DFT results

Within RPBE at r2SCAN's lattice, C on O's site next to Ti on Hf's site in HfO2 (Pca21) (charge +2, at a 3-fold site of O, C1 symmetry) is found to have a mean distance from C to 2 O neighbours (for the defect's C) of 1.479 Å.

the reaction HCOOH* → HCO* + OH* on Ir(111) precovered with 1.9 (MeCp) per nm² (1.61 nm² of surface per periodic cell) was studied in rev-vdW-DF2 (remark: not checked against measurements), where its reaction energy (each species adsorbed separately) equals -0.01 eV.

Ru(acac)2(CO)2* → Ru(acac)2(CO)* + CO* on Si-modified Ru(0001) (Si coverage 12.6 nm⁻²) (1.59 nm² cell, acac: acetylacetonate) was studied in harmonic transition-state theory on RPBE//rev-vdW-DF2 (remark: the layer has a lower arrangement that the search missed; the search may have missed a lower arrangement of the layer; DFT didn't follow the whole path; may be too fast, as any rise to the separated fragments isn't counted), where its log10 of the reaction probability per collision from the gas (300 °C) equals -27.1.

Within GGA-PBEsol, polar orthorhombic (Pca21) Hf0.5Zr0.5O2 with Pr on 6.25% of the cation sites and compensating vacancies on 1.56% of the O sites (stress-free, one quasi-random Hf15Zr15Pr2O63 cell, single domain, axis 1 the long one and 3 along the polarization as counted from fluorite) (remark: not checked against measurements) is found to have an elastic constant C11 of 348 GPa, an elastic constant C22 of 357 GPa, an elastic constant C33 of 353 GPa, an elastic constant C23 of 121 GPa, an elastic constant C13 of 111 GPa and an elastic constant C12 of 139 GPa.

Within HSE06 (relaxed in HSE06), V_OH defect (one H inside an O vacancy) in a-In-Sn-Zn-O with In:Sn:Zn = 4:1:1 (avg. over sites) (remark: a learned potential made the glass; not checked against measurements; in r2SCAN it would probably ionise first at some sites) is found to have a lowest single-hop barrier (charge +1, H moves among the metals) of 1.49 eV and a lowest single-hop barrier (charge +1, from H on metal to a hydroxyl) of 0.97 eV.

Within HSE06 hybrid DFT, Al on Sn's site next to Sb on Sn's site in rutile SnO2 (P42/mnm) (charge +1, spin 1/2, about C1 symmetry, nucleus: Sn with 6 O at 2.03 to 2.22 Å, 2.22 Å from the atom with the most spin, the higher in isotropic coupling's size of 2 such) (remark: the isotropic part lacks core polarization) is found to have a principal ¹¹⁹Sn hyperfine value (smallest in size) of 99.7 MHz, a principal ¹¹⁹Sn hyperfine value (middle in size) of 104 MHz and a principal ¹¹⁹Sn hyperfine value (largest in size) of 121 MHz.

the surface reaction SiBrI3(a) → SiI3(a) + Br(a) on the Si termination of HfSi(210) (unit cell axes b < c < a) was studied in RPBE//rev-vdW-DF2 (remark: it probably has a faster way to split; a reactant or product has no intact minimum), where its energy of the transition state relative to the gas-phase reactant equals -1.22 eV.

Within r2SCAN meta-GGA, an O atom (bonded to 2 Zr at 1.91 to 2.05 Å with an angle of 139°; 1.6 Å from the defect's centre; 2.6 Å into the monoclinic ZrO2(010) from the electrode's outer plane) at an O vacancy (4.2 Å into the monoclinic ZrO2(010) from the electrode's outer plane) in a stack of monoclinic ZrO2(010) slab contacted on both sides by TiN(001), with a surplus of 5.5 O atoms nm⁻² (remark: one small model of the interface) is found to have a Bader charge of O (ground state) of -1.28 e and a gain of electrons on the atom with a core hole (in the bands within about 1 eV of the Fermi level) of 0.00.

The reaction CH3(g) + H* → CH4(g) (abstraction by a radical) at a surface N atom on GaN(000-1) with adsorbed H (H-covered to 0.75 monolayer, 1.05 nm² periodic surface cell) was studied in r2SCAN+rVV10, where its C-H distance at the transition state (a bond that the reaction forms) equals 1.31 Å, its N-H distance at the transition state (a bond that the reaction breaks) equals 1.28 Å and its lower bound on the transition state's imaginary frequency equals 1482 cm-1.

Within RPBE ΔSCF on r2SCAN+rVV10 geometries, a Cl atom (bonded to Mo, and to 3 Ta of the surface; one of 4 alike) of intact adsorbed MoCl5 on clean (110) surface of tantalum (surface concentration Γ = 0.81 nm⁻²) (remark: its lab check passed, but had no case like this; at best metastable, as a reacted form is lower) is found to have a core-level Cl 2p3/2 binding energy (from the Fermi level, calibrated to one measured line) of 200.00 eV.

A free-standing 1.12 nm thick (101) film of CuAl2 (I4/mcm) (18 atomic layers, both faces Al-terminated and cut 0.34 Å above the next Cu layer, with 4.3 F atoms/nm² adsorbed in an ordered layer on the top face, 300 K, current along [1-1-1], by projection on atomic spheres) was studied in r2SCAN meta-GGA, where its share of the ballistic conductance (layer 6 from the top, Al) equals 4.0 %, its share of the ballistic conductance (layer 7 from the top, Al) equals 3.6 %, its share of the ballistic conductance (layer 8 from the top, Cu) equals 10.7 %, its share of the ballistic conductance (layer 9 from the top, Al) equals 4.6 %, its share of the ballistic conductance (layer 10 from the top, Al) equals 4.3 % and its share of the ballistic conductance (layer 11 from the top, Cu) equals 10.2 %.

an O vacancy near the interface of SiO2 on the polar faces of 4H-SiC (model 3) (2.7 Å into the amorphous SiO2 from interface 1, the Si face, (0001), of 4H-SiC against SiO2, at a site bonded to 2 Si) was studied in TASK (remark: one site in one model; the same calculation in HSE06 missed its lab check), where its transition level above valence band of 4H-SiC (+2/0) equals 0.16 eV.